{"formula": "Fe4Ni", "sg": "I4/m", "case": "(110) surface, 9.0 Å film", "xc": "DFT (PBE)", "mean NN distance [Å]": 2.437, "separation of the film's two opposite outermost atomic planes [Å]": 7.926, "minimum nearest-neighbour distance [Å]": 2.417}
{"formula": "ZnSnAsSb", "sg": "R3m, rhombohedral", "xc": "r²SCAN+SOC", "remark": "doubtful", "D(E) averaged from about 0.2 eV below to about 0.2 eV above E_F [states/eV per atom]": 0.025}
{"formula": "alpha-cristobalite silicon(IV) oxide", "case": "neutral Si vacancy, 24-atom cell, Si-rich", "xc": "rVV10", "remark": "doubtful: it includes the strain energy of another functional's geometry", "formation enthalpy [eV]": 15.3}
{"formula": "hexagonal La2O3", "sg": "P-3m1", "case": "(11-20) surface, 9.8 Å film", "xc": "DFT (PBEsol)", "ionization potential (IP) [eV]": 3.9}
{"formula": "GeSi2", "sg": "Pm, monoclinic", "case": "neutral Ge vacancy (site 4 of 4), 24-atom cell, Si-rich", "xc": "PET-MAD-S 1.6 (machine-learned potential)", "formation enthalpy [eV]": 3.7}
{"formula": "CrMn2O6", "sg": "Cmce, orthorhombic", "case": "2D sheet, 2 layers", "xc": "PBE+D3(BJ)", "electron affinity (EA) [eV]": 7.2}
{"formula": "chalcopyrite-type zinc silicon diphosphide(110) surface", "case": "5.7 Å film", "xc": "r2SCAN meta-GGA", "ionization potential (IP) [eV]": 5.7}
{"formula": "ordered AlAs0.5Sb0.5", "sg": "R3m, rhombohedral", "case": "neutral Sb-on-Al antisite defect (next to 3 As and 1 Sb), 28-atom cell", "xc": "r2SCAN meta-GGA", "average outward relaxation of the first-neighbor shell around the defect [Å]": 0.263, "largest atomic shift in the host crystal [Å]": 0.347}
{"formula": "Ga2NAs(11-20) surface", "sg": "P3m1, trigonal", "case": "7.3 Å film", "xc": "r2SCAN meta-GGA", "electron affinity (EA) [eV]": 4.4}
{"formula": "Zr2S2SeTe", "sg": "Pm", "xc": "WC", "remark": "doubtful", "D(E) averaged from about 0.2 eV below to about 0.2 eV above E_F [states/eV per atom]": 0.141}
{"formula": "α-cristobalite germanium(IV) oxide(100) surface", "sg": "P41212, tetragonal", "case": "7.5 Å film", "xc": "DFT (PBEsol)", "mean NN distance [Å]": 1.750, "separation of the film's two opposite outermost atomic planes [Å]": 4.896, "minimum nearest-neighbour distance [Å]": 1.740}
{"formula": "ordered Sn0.25Si0.25Ge0.5", "sg": "Pmm2, orthorhombic", "xc": "GFN1-xTB (tight binding)", "average volume per atom [Å^3/atom]": 26}